ordered Ru$_{2}$PdNiSi$_{3.5}$Ge$_{0.5}$ (Cm) by DFT (PBEsol) -> computed electronic band gap 0.0 eV
ordered Hf$_{0.5}$Ti$_{0.5}$SeTe (P3m1), Bi at the Te position (Bi$_\text{Te}$) (site 2 of 4), 1 out of 12 by rVV10 -> ΔE$_{sub}$ 1.2 eV
BaS$_{3}$ (Aea2), (100) slab, 10.3 Å thick by TASK -> electron affinity 2.4 eV
VCr$_{2}$ (I4/mmm) by r2SCAN meta-GGA -> DOS near E$_{F}$ (about ±0.2 eV) 0.474 states/eV per atom, Fermi velocity averaged over the Fermi surface 5.490 10⁵ m/s
WAl$_{3}$ (C2/m) by optB88-vdW -> DOS near E$_{F}$ (about ±0.4 eV) 0.182 states/eV per atom
Ta$_{3}$Mo (P2$_{1}$/m) by mBEEF (remark: doubtful: it includes the strain energy of another functional's geometry) -> formation energy from the elements -0.1 eV per atom
Ti$_{4}$CoIr$_{3}$As$_{4}$ (P$\bar{4}$3m) by r2SCAN meta-GGA -> formation energy from the elements -0.9 eV per atom
Ba$_{8}$RhPtAg$_{2}$ (P2/m), neutral interstitial Rh (Rh$_\text{i}$), 24 atoms/cell by HSE03 -> DOS near E$_{F}$ (about ±0.4 eV) 0.547 states/eV per atom
Sc3FeC4 (Immm), (010) surface, 8.6 Å film by r2SCAN meta-GGA -> DOS near E$_{F}$ (about ±0.2 eV) 0.425 states/eV per atom, spin polarization near the Fermi level -19.42 %, highest spin moment of any atom 2.518 Bohr magnetons
BaIr (R$\bar{3}$m), neutral Ir vacancy (V$_\text{Ir}$), 28 atoms/cell by DFT (PBEsol) (remark: doubtful) -> DOS near E$_{F}$ (about ±0.4 eV) 1.124 states/eV per atom, total magnetization of the cell 0.002 Bohr magnetons
CrAl$_{4}$, (101) film, ~12 Å slab cut parallel to {215} of the tetragonal parent structure, with Au occupying the outermost Al sites by DFT (PBEsol) -> average nearest-neighbor distance ⟨d$_{NN}$⟩ 2.602 Å, geometric thickness (center to center of the outermost atoms) 11.39 Å, d$_{NN}$ between a substituted site and the rest of the film 2.564 Å
Pd6Ag7Hg (C2) by r2SCAN meta-GGA -> average distance d$_{avg}$ from Ag to the 12 nearest atoms 2.855 Å, average distance d$_{avg}$ from Hg to the 12 nearest atoms 2.873 Å